First-principles data

YGaAl2O6 in R3 | DFT (PBEsol) | excess enthalpy over a mechanical mixture of R32 GaAlO3 and R32 YAlO3 -18.02 meV atom⁻¹